Sb5AlP6 in Pm by PET-OMat-S (machine-learned potential) => wavenumber of the lowest-lying optical phonon at the Brillouin zone centre (negative if imaginary) 49.25 cm^-1
HgMnSSe in R3m by GGA-PBEsol => atomic volume 20.1 Å3/atom